First-principles data

formula & symmetry & method & remark & bulk modulus B$_0$ [GPa] \\
\hline
ZrAuAgLi$_2$S$_4$ & I222 & GGA-PBEsol & - & 35 \\
Sc$_4$P$_3$S & Pm-3m & r²SCAN & - & 105 \\
ordered Cd$_{0.5}$Hg$_{0.25}$Zn$_{0.25}$Te & Amm2 & GGA-PBEsol & - & 43 \\
Ti3SnO8 & C222 & r²SCAN & - & 190 \\
Zr6Cr3Ir2Pt & Cmmm & PET-OMat-S (machine-learned potential) & - & 140 \\
CaYIr2Rh2 & Imm2 & GGA-PBEsol & - & 180 \\
ordered Sn$_{0.5}$Si$_{0.25}$Ge$_{0.25}$O$_2$ & I-4m2 & SevenNet-0 (machine-learned potential) & - & 184 \\
Cd$_6$SeS$_5$ & P-62m & PET-OMat-S+D3(BJ) (machine-learned potential) & - & 73 \\
CdK$_2$Cl$_2$Br$_2$ & I4/mmm & SOGGA & - & 21 \\
GeSi$_4$C & Imm2 & PET-OMat-S (machine-learned potential) & - & 101 \\
In2BAlSb4 & Pm & PET-MAD-S 1.6 (machine-learned potential) & - & 51 \\
CuPtZr$_4$ & I422 & EAM (force field) & - & 120 \\
CuScY & I4mm & HSE & - & 63 \\
Ga$_2$AgHf$_3$ & P4/mmm & PET-OMat-S (machine-learned potential) & - & 109 \\
SrZn3Si & I4mm & PET-MAD-S 1.6 (machine-learned potential) & - & 63 \\
ScIr2Pb & Fm-3m & HSE & doubtful: the cell is unstable against strain in DFT & 180 \\
AlIrRuHf & F-43m & r²SCAN & - & 234 \\
CaBaOS & P6$_3$mc & PBEsol+U+D4 & - & 54 \\
Ir$_3$Ca$_2$As & R-3m & HSE & - & 157 \\
ordered CdS$_{0.25}$Te$_{0.75}$ & Pmn2$_1$ & Stillinger-Weber (force field) & - & 46 \\
Pt$_3$SnS$_8$ & P-3m1 & rVV10 & - & 49 \\
defect chalcopyrite magnesium gallium selenide & - & GGA-PBEsol & - & 36 \\
LiKAl2S4 & I-4 & GGA-PBEsol & - & 33 \\
ZnCaO$_2$ & P4/mmm & MACE-MPA-0 (machine-learned potential) & - & 115 \\